Calculated properties

compound  space group  system  method  remark  result
reaction HfF4* + Si* → HfF3* + SiF* on Si-terminated HfSi(210) (axes b < c < a)  -  -  RPBE//rev-vdW-DF2  the saddle is only one stage's, and another may be higher; the barrier may be too low, as DFT didn't follow the whole path; DFT didn't follow the whole path  ETS − EIS, with the reactants adsorbed separately as the initial state 1.00 eV
hexagonal germania  -  point defect S_O, q = +1, S = 1/2, approximately C1 symmetry  HSE06  a lower, rearranged state exists  total spin-up minus spin-down population of the Ge atoms -0.01 electrons; total spin-up minus spin-down population of the O atoms 0.17 electrons; total spin-up minus spin-down population of the S atoms 0.83 electrons
alpha-aluminum oxide  #167  point defect Ni_i, charge +1, spin 1/2, about Ci symmetry, nucleus: Al with 6 O at 1.84 to 1.99 Å, 3.68 Å from the atom with the most spin, mean of 2 alike  PBEsol on HSE06 geometries  -  atomic spin population (Voronoi partitioning) 0.002 electrons
4H-silicon carbide  -  Al_Si-O_C associate, 4H polytype, charge 0, spin 1/2, on the hexagonal site of C and the quasi-cubic site of Si, about C1 symmetry, nucleus: C with 4 Si at 1.87 to 1.89 Å, 4.6 Å from the atom with the most spin  HSE06  -  ¹³C hyperfine tensor eigenvalue with the smallest absolute value 18.0 MHz; intermediate-magnitude principal value of the ¹³C hyperfine tensor 18.1 MHz; largest-magnitude principal value of the ¹³C hyperfine tensor 22.8 MHz; core polarisation term of the ¹³C isotropic HFCC -1.24 MHz
tetragonal hafnia  -  point defect La_Hf  HSE06  -  distance of the La atom from the lattice site, charge +1 0.09 Å
o-HfO2 (Pca2_1) anion-doped with Se on 3.12% of the anion sublattice  -  no applied stress, Hf32O62Se2 supercell, polarization reversed uniformly by way of the tetragonal phase  r²SCAN+rVV10  not checked against measurements; the tetragonal structure is distorted  energy barrier for polarization reversal 109.9 meV per formula unit; energy offset of the reversed-polarization state from the starting state, without dopant migration 0.0 meV per formula unit; spontaneous polarization Ps (half the switched charge along c) 61.5 μC/cm2
additional lithium atom in the amorphous TiSi2O6 matrix  -  defect charge +1, energetically preferred site of each cell, arithmetic mean over cells  r²SCAN  a learned potential made the glass  QTAIM charge of Li 0.92 e; total magnetic moment 0.0 μ_B
amorphous In-Ga-Zn oxide (In:Ga:Zn = 3:1:1)  -  O atom (neighbours Ga at 1.82 Å (which has 4 O), Zn at 1.97 Å (4 O), In at 2.11 Å (5 O)), defect-free, quenched sample 7  r²SCAN  not checked against measurements; a learned potential made the glass  initial-state ΔBE(O 1s) vs. the O mean in the defect-free film 0.01 eV
INT2, aqueous Si–Ge bond cleavage of cluster Si(OH)3–GeH3 (models SiGe) by OH⁻ with N(CH3)4⁺  -  3 further explicit waters, etchant at 1 mol/L, its parts already together, associative path; at this point: with the bond broken and a new group on the center  B3LYP-D4/C-PCM  -  Si–Ge distance to the leaving group 4.465 Å
P42/nmc-phase Hf0.5Zr0.5O2 whose cation sites are 3.12% Ba and whose O sites are 1.56% vacant, the vacancies compensating the dopant  -  epitaxially strained to the (001) plane of the polar phase at -2% biaxial strain, in its own lowest-energy orientation, single Zr16Hf15BaO63 SQS  PBEsol  the same calculation in r2SCAN+rVV10 missed its lab check; the tetragonal cell is distorted, and is tetragonal only on average  relative energy with respect to the ferroelectric Pca2_1 film 35.0 meV per formula unit
the reaction Al(CH3CH(CH2)CH3)3* → Al(CH3CH(CH2)CH3)2* + CH3CH(CH2)CH3* on Al-terminated RuAl(100) precovered with 1.2 dmbd per nm²  -  1.61 nm² cell, dmbd: 2,3-dimethylbutadiene  rev-vdW-DF2  this method missed its lab check on clean surfaces' barriers; the clean surface was searched harder than the layer; it binds differently on the clean surface  ΔETS relative to the clean surface (gas-phase reference for both) 1.00 eV
AlN (aluminum nitride)  -  Be_Al-V_N associate, charge +1, spin 1/2, about Cs symmetry, nucleus: Al with 4 N at 1.88 to 1.91 Å, 3.0 Å from the atom with the most spin, mean of 2 alike  PBEsol on HSE06 geometries  -  atomic spin population (Voronoi partitioning) 0.005 electrons
Ge(100)-(2×1), with one H on each dimer atom  -  etch step (*Ge)2(*GeH)GeBr + H2O(g) → (*Ge)2GeBr(OH) + *GeH2 (H2O breaking the Ge-Ge dimer bond), 1.28 nm² cell  RPBE//r²SCAN+rVV10  r2SCAN+rVV10 missed its lab check on barriers  reaction barrier measured from the adsorbed initial state 1.51 eV; energy of the transition state with respect to the infinitely separated reactants 1.55 eV; backward activation energy Ea,b 0.92 eV; Ea,overall (largest value of later-state energy minus earlier-state energy) 1.55 eV
amorphous In-Ga-Zn oxide (In:Ga:Zn = 2:3:1)  -  O atom (bonded to 2 Ga and 1 Zn at 1.84 to 2.03 Å), defect-free, quenched sample 5  r²SCAN  such values missed their lab check; a learned potential made the glass  ¹⁷O quadrupole coupling constant (C_Q) 6.35 MHz; ηQ 0.26
H_i defect in amorphous In-Sn-Zn oxide, cation ratio In:Sn:Zn = 1:1:1  -  150-atom supercell, sample 1  HSE06 (relaxed in HSE06) + transition-state theory with r²SCAN prefactors  a learned potential made the glass; the activation energy is too high, to judge by measurements on In-Ga-Zn oxides  activation energy of the defect's diffusivity at charge +1, 100 to 400 °C 1.44 eV; log10 of the Arrhenius prefactor of the diffusivity in cm²/s for charge +1 between 100 and 400 °C -1.8
gaseous W(CO)5(thf)  -  name: pentacarbonyl(tetrahydrofuran)tungsten  binary-encounter-Bethe (BEB) theory on G0W0 levels//ωB97X-D3(BJ)  not checked against measurements  maximum total electron-impact ionization cross section 34.4 Å²; electron ionization (EI) cross-section peak energy 82 eV